BaSr2V2O8 [R-3m] | r2SCAN+U | bulk modulus K: 87 GPa
Sm3Co2Ge7 [Cmmm] | DFT (r2SCAN) | atomic volume: 18.7 Å^3/atom
CsEr2Ag3Te5 [Cmcm] | r2SCAN+rVV10 | bulk modulus K: 39 GPa
TlAg16Al7B8O32 [I-4] | hybrid DFT (HSE06) | net magnetic moment μ: 0.00 μB per atom
tetragonal BaO2 [I4/mmm] | r2SCAN+U ΔSCF, scaled to measurement | estimated position of the lowest-energy 4f–5d absorption of trivalent cerium: 3.02 eV
Li2Ag6Al [P42/mnm] | DFT (r2SCAN) | enthalpy of formation: -0.14 eV per atom
ordered Ga0.5Al0.5P [P-4m2] | DFT (r2SCAN) | lowest E_f (antisite pair): -0.01 eV
Bi2SbTe [R-3m] | DFT (r2SCAN) | mass density: 8.42 g/cm3 | energy relative to the most stable decomposition products: 98 meV/atom | E_coh: 2.37 eV per atom | DOS at the Fermi level: 0.75 per eV per atom
Ca6SnO8 [Fm-3m] | r2SCANh | enthalpy of formation: -2.98 eV per atom
ordered Mg0.75Zn0.25Se [P-43m], start: r²SCAN | G0W0@r2SCAN | minimum direct band gap Eg (G0W0 on r2SCAN): 4.04 eV | Eg,dir − Eg (G0W0 on r2SCAN): 0.00 eV
Hf2N [P-3m1] | r2SCAN+rVV10 | mass density: 13.36 g/cm3 | E_coh: 7.48 eV per atom | DOS at the Fermi level: 0.72 per eV per atom
MgHgZn2Se4 [I-42m], (110) face | DFT (r2SCAN) | surface energy: 0.38 J m-2
rhombohedral Al4C3 [R-3m], neutral missing Al atom (VAl), Al-rich | DFT (r2SCAN) | defect formation enthalpy ΔHf: 4.12 eV
Ba4ZnSn11O16 [Pm] | r2SCANh | net magnetic moment μ: 0.00 μB per atom
stephanite (Ag5SbS4) | DFT (r2SCAN) | mass density: 6.17 g/cm3 | energy relative to the most stable decomposition products: 8 meV/atom | E_coh: 3.05 eV per atom; vs experiment: density 6.2 g/cm³ (stephanite)
RbTa(PO4)2 [C2/m] | hybrid DFT (HSE06) | calculated minimum vertical gap between the valence and conduction bands: 5.20 eV